Simulation summary

gaseous ReH2⁺, quintet, cation of: rhenium dihydride by ωB97X-D3(BJ) => Hirshfeld charge on the Re atom 0.95 e, Hirshfeld charge on each H atom 0.03 e, Hirshfeld spin population on the Re atom 3.98, Hirshfeld spin population on each H atom 0.01
gaseous Re(O)H⁺, doublet, cation of: hydridooxorhenium by ωB97X-D3(BJ) (remark: a ground state's spin is unsure) => Hirshfeld charge on the Re atom 1.02 e, Hirshfeld charge on the O atom -0.04 e, Hirshfeld charge on the H atom 0.02 e, Hirshfeld spin population on the Re atom 1.03, Hirshfeld spin population on the O atom -0.03, Hirshfeld spin population on the H atom 0.00
gaseous ReO2F⁻, doublet, anion of: fluorodioxorhenium by ωB97X-D3(BJ) => Hirshfeld charge on the Re atom 0.20 e, Hirshfeld charge on each O atom -0.44 e, Hirshfeld charge on the F atom -0.32 e, Hirshfeld spin population on the Re atom 0.83, Hirshfeld spin population on each O atom 0.04, Hirshfeld spin population on the F atom 0.08
gaseous ReCl5, name: rhenium pentachloride by ωB97X-D3(BJ) => Hirshfeld charge on the Re atom 0.46 e, least positive Hirshfeld charge on one Cl atom -0.19 e, most positive Hirshfeld charge on one Cl atom -0.03 e, Hirshfeld spin population on the Re atom 1.45, lowest Hirshfeld spin population on one Cl atom 0.05, highest Hirshfeld spin population on one Cl atom 0.19